Calculated properties

HSE06 on r²SCAN geometries run on boron phosphide in F4̄3m, cubic, 30° Shockley partial dislocation, Burgers vector 1/6⟨112⟩, line along ⟨110⟩, glide plane (111), core structure: shuffle set, without the glide set's core column, dipole array with cores 15 Å apart (remark: not checked against measurements) finished: total energy per unit length of dislocation line, E_core + Eel + ESF, B/P core average = 1.577 eV/Å
rev-vdW-DF2 run on H loss from CH₃CHCH₂* to give CH₃CCH₂* and H* on the N-terminated (101̄1) facet of epsilon-TaN finished: transition-state C–H bond length for the bond being broken = 1.44 angstrom, absolute value of the transition-state imaginary frequency, frozen slab = 574 cm⁻¹, net Bader charge of the adsorbate at the transition state = -0.91 e, ZPE(TS) − ZPE(reactant state) = -0.13 eV
r2SCAN run on amorphous In-Ga-Zn-O (In:Ga:Zn = 1:2:1), H atom (neighbours Ga at 1.60 Å (which has 4 O); nearest O at 2.57 and 2.58 Å) at interstitial H (charge -1; as H on metal; nearest metals Ga at 1.6 Å, Ga at 2.4 Å, Ga at 2.7 Å, Ga at 2.8 Å and Zn at 3.4 Å) (remark: such values missed their lab check, which had only other elements; a learned potential made the glass; usually not the lowest form at this charge) finished: ²H quadrupole coupling constant C_Q = 0.064 MHz, asymmetry parameter of the nuclear quadrupole interaction = 0.11
r²SCAN+rVV10 run on indium(III) phosphide, Mo incorporated on the In sublattice (remark: this charge state isn't settled) finished: molybdenum Bader net charge at a total defect charge of 0 = 0.97 e
ωB97M-V/SMD//B3LYP-D4 run on the aqueous cleavage of the Si-H bond of Si(SiH3)(SnH3)(OH)-H (a cluster model of SiGeSn) by water, 3 further explicit waters, in pure water, direct path with no adduct (remark: this method missed its lab check) finished: electronic complexation energy (reactant complex minus separated reactants) = -36.6 kJ/mol, electronic energy of the transition state relative to the separated reactants (Si-O forms, Si-H breaks and 3 H transfers) = 71.7 kJ/mol, electronic energy of the exit-channel complex relative to the separated-reactant asymptote = -84.6 kJ/mol
r2SCAN run on Σ11 (77-1)/(-5-57)[1-10] asymmetric tilt grain boundary in diamond-cubic Si (remark: not checked against measurements; a lower structure may exist; may depend on the cell's size) finished: separation energy = 2.53 J m-2
PBE0-D3(BJ)/SMD//B3LYP-D4 with no outer waters run on aqueous conversion of [Co(O2)(H2O)5]⁺ (octahedral, quintet, ligand bound by 1 O) to [Co(O2)(H2O)4]⁺ (trigonal bipyramidal, quintet, ligand bound by 1 O), balanced by liquid water; ligand, in any protonation state: peroxide (remark: not checked against measurements; a ligand is largely a radical, so the oxidation state is only formal) finished: ΔG°(25 °C) = 17.1 kJ/mol
r²SCAN+rVV10 run on clean Ir(111), Si atom (in C2H6Si; bonded to 2 C, and to 2 Ir of the surface) of the adsorbed product of the step SiMe3* → SiMe2* + Me* (earlier: SiMe3(NMe2) dissociates at its bond to NMe2), surface coverage 0.98 nm⁻² (remark: the product may have lower forms) finished: distance from Si to its nearest bonded C neighbour = 1.88 angstrom, Si-C bond length (max) = 1.89 angstrom, shortest Si–Ir bond length to the surface = 2.36 angstrom, d_max(Si–Ir) to the surface = 2.37 angstrom, vertical position with respect to the top non-H surface atom prior to adsorption = 2.0 angstrom